Calculated properties

CdNiO6Pu [#15] / r2SCAN+U / average electron effective mass: 9.50 m_0
AlAsHNa [#186] / r²SCAN / average electron effective mass: 0.35 m_0